{"compound": "PbLaZnNbO6", "space_group": "R3", "method": "DFT (r2SCAN)", "lowest optical-branch frequency at the BZ center (negative for an imaginary mode) [cm-1]": 81.15, "average high-frequency dielectric constant": 5.381, "static refractive index n(0) averaged over directions": 2.320, "birefringence Δn (ne − no)": -0.013}